DFT results

r²SCAN predicts that PmZn3 (space group P6_3/mmc) has a bulk modulus K of 71 GPa. r²SCAN predicts that orthorhombic holmium ferrite has a bulk modulus K of 198 GPa. r2SCAN+rVV10 predicts that La2Ni2Si (space group Immm) has a bulk modulus K of 79 GPa. r²SCAN predicts that Ti8CN7 (space group Fm-3m) has a bulk modulus K of 293 GPa. r2SCAN+rVV10 gives MgHgZn2Se4 (space group I-42m) a bulk modulus K of 59 GPa. r²SCAN predicts that GdMgSn (space group I4/mmm) has a bulk modulus K of 60 GPa. r2SCAN+rVV10 gives Ag2CdSnSeS3 (space group Cm) a bulk modulus K of 57 GPa. r²SCAN predicts that Ca3IrO6 (space group R-3) has a bulk modulus K of 115 GPa. r2SCAN+rVV10 predicts that CdAsP (space group C2) has a bulk modulus K of 51 GPa. r2SCAN+U+rVV10 predicts that TiGe2O6 (space group P4_2/mnm) has a bulk modulus K of 252 GPa. r²SCAN gives Sn2Sb2Se5 (space group P-3m1) a bulk modulus K of 28 GPa. r2SCAN+U predicts that ZrVO4 (space group P2/c) has a bulk modulus K of 235 GPa.